Simulation summary

initially clean Rh(100) after adsorption of 27.9 H atoms per nm² (1.15 nm² supercell) was studied in rev-vdW-DF2//r2SCAN+rVV10 (remark: r2SCAN+rVV10 missed its lab check on level shifts; r2SCAN+rVV10's magnetism here may be an artefact), where its work function equals 5.03 eV and its work function shift with respect to the unmodified surface equals -0.35 eV.